Simulation summary

Task: estimate the r2SCAN result for N_O (site 1 of 3) in O₃SiZn (R3m) (doped with 8.33% nitrogen).
Answer: net spin magnetic moment per cell 0.999 μB and maximum local spin moment 0.561 μB

Q: What does PBEsol give for the (110) surface of Y5IrZn4 (P4/mmm) (4.9 Å film)?
A: The theoretical E_gap is 0.0 eV.

Q: What does PBEsol+SOC give for terbium iridium boride (TbIr₂B₂) (Fddd)?
A: The electronic DOS in a window of about ±0.2 eV centered on the Fermi energy is 1.677 states/eV per atom, the maximum local spin moment is 5.614 μB and the maximum absolute site-resolved orbital moment m_orb is 1.738 μB.

Q: What does r2SCAN give for cesium rubidium gold phosphide (CsRbAuP) (Ama2)?
A: The unit-cell parameter a is 6.596 Å, the unit cell dimension b is 7.627 Å, the lattice parameter c is 10.63 Å, the density is 5.545 g/cm^3, the mean distance to the closest neighbouring atom is 2.977 Å and the shortest interatomic contact is 2.401 Å.

Task: estimate the LDA result for a 2D sheet of hafnium tantalum vanadium sulfide (HfTaV₂S₈) (P2/m) (1L nanosheet).
Answer: electronic DOS in a window of about ±0.2 eV centered on the Fermi energy 0.597 states/eV per atom, spin polarisation near the Fermi level 52.25 % and maximum local spin moment 1.075 μB

Q: What does HSE12 give for Zr8Bi (I4/mmm)?
A: The electronic DOS in a window of about ±0.4 eV centered on the Fermi energy is 0.774 states/eV per atom.

Task: estimate the r2SCAN result for the (110) surface of intermetallic Ta₃Mo₂ (I4/mmm) (6.8-Å-thick slab).
Answer: WF 4.7 eV

Q: What does N12-SX give for the (110) surface of intermetallic BaMg₃ (Fm-3m) (16.5-Å-thick slab)?
A: The electronic DOS in a window of about ±0.2 eV centered on the Fermi energy is 0.543 states/eV per atom.

Task: estimate the r2SCAN result for intermetallic LaSc₂In₃ (P4/mmm).
Answer: electronic DOS in a window of about ±0.4 eV centered on the Fermi energy 0.697 states/eV per atom

Q: What does PBEsol give for AlGaMgSe₂Te₂ (C2)?
A: The m_h* (harmonic average over directions) is 0.324 m_e, the G_VRH is 17.16 GPa, the Hill Young's modulus E_H is 43.85 GPa, the VRH Poisson's ratio is 0.278, the longitudinal wave velocity of the polycrystalline aggregate is 3.525 km/s and the polycrystalline shear wave velocity is 1.956 km/s.

Task: estimate the PBEsol result for the (010) surface of AsGa₄InP₄ (Cm) (3.9-Å-thick slab).
Answer: surface energy 0.6 J/m2

Q: What does PBEsol give for Al_B in molybdenum boride (MoB₃) (R-3m) (substitution level 1/24)?
A: The electronic DOS in a window of about ±0.4 eV centered on the Fermi energy is 0.142 states/eV per atom.

Q: What does r²SCAN+SOC give for NiAs-type PtSn?
A: The electronic DOS in a window of about ±0.4 eV centered on the Fermi energy is 0.342 states/eV per atom.

Task: estimate the r2SCAN result for magnesium aluminum germanide (Mg₄Al₇Ge) (C2) (short dopant–dopant distance) (remark: doubtful).
Answer: pair interaction energy E_int (negative values indicate attraction) 0.016 eV

Task: estimate the MACE-MPA-0+D3(BJ) (machine-learned potential) result for Br_S (site 2 of 3) in CuS₇SiY₃ (P6₃) (substitution level 1/14).
Answer: substitutional energy 0.3 eV

Q: What does PBEsol+DMFT give for the (001) surface of ruthenium zinc oxide (RuZnO₄) (P2/c) (7.5-Å-thick slab)?
A: The largest paramagnetic-state d-shell local moment at long times is 1.383 μB and the max. instantaneous d moment is 2.065 μB.

Q: What does PBEsol give for Ca2MnO4 (Pbam)?
A: The atomic volume is 12 Å³/atom.

Q: What does HSE06 give for the (001) surface of GeSi₅ (P2/c) (12.3 Å thick hydrogen-passivated film) (remark: doubtful: the cells may differ in a second way, such as a distortion that only some of them made, so their differences needn't come from the stated change)?
A: The E_vac − E_VBM is 5.4 eV.

Task: estimate the r²SCAN+D3(BJ) result for a 2D sheet of FGaS (P3m1) (layer count 2).
Answer: mean distance to the closest neighbouring atom 1.916 Å, distance between the outermost atomic planes 8.075 Å and average layer spacing d_avg 5.374 Å

Task: estimate the r2SCAN result for TaPd23Sn8 (P4/mmm).
Answer: unit-cell parameter a 8.061 Å and lattice parameter c 7.967 Å

Q: What does PET-MAD-S 1.6 (machine-learned potential) give for Ag₂CCa₄N (Amm2)?
A: The formation energy per atom is -0.2 eV atom⁻¹.

Task: estimate the SG4 result for the (100) surface of intermetallic MoIr₈ (I4/mmm) (8.1-Å-thick slab).
Answer: WF 4.7 eV

Task: estimate the r2SCAN result for the (100) surface of intermetallic BaPtGa₃ (I4mm) (6.7-Å-thick slab).
Answer: mean distance to the closest neighbouring atom 2.716 Å, geometric slab thickness excluding atomic radii 4.787 Å and shortest interatomic contact 2.499 Å

Q: What does r2SCAN give for intermetallic MgY₂Pd₃ (P4/mmm)?
A: The B_0 is 96 GPa.

Task: estimate the SCAN+rVV10 result for the (100) surface of Ni3Ge (I4/mmm) (5.4 Å film) (remark: doubtful: it includes the strain energy of another functional's geometry).
Answer: surface energy 2.4 J/m2

Task: estimate the LDA result for the (100) surface of AgCuHgS₄Si (I-4) (11.0-Å-thick slab) (remark: doubtful: it includes the strain energy of another functional's geometry).
Answer: surface energy 0.8 J/m2

Task: estimate the AM05 result for the (001) surface of intermetallic Rh₂Pt₃ (I4/mmm) (9.7-Å-thick slab).
Answer: WF 5.4 eV

Task: estimate the vdW-DF-cx result for the (001) surface of strontium nickel phosphide (SrNi₄P₂) (P4₂/mnm) (8.7-Å-thick slab).
Answer: electronic DOS in a window of about ±0.2 eV centered on the Fermi energy 0.915 states/eV per atom

Task: estimate the PET-OMat-S (machine-learned potential) result for P_C (next to 6 Nb) in niobium tungsten aluminum carbide (Nb₃WAl₂C₂) (P3m1) (substitution level 1/8).
Answer: substitutional energy 1.4 eV

Q: What does PBEsol give for intermetallic Co₂NiCu₃ (P3m1)?
A: The polycrystalline shear wave velocity is 2.853 km/s and the elastic-constant Debye temperature T_D is 430.0 K.

Q: What does vdW-DF-cx give for the (110) surface of TiVRuSn (F-43m) (4.4 Å film) (remark: doubtful: it includes the strain energy of another functional's geometry)?
A: The surface energy is 2.1 J/m2.

Task: estimate the PBEsol result for Hfᵢ[0] in hafnium zirconium platinum antimonide (HfZr₂Pt₄Sb₄) (I-42m) (periodic cell with 33 atoms).
Answer: theoretical max. energy gap near E_F 0.830 eV and theoretical occupied-unoccupied gap 0.000 eV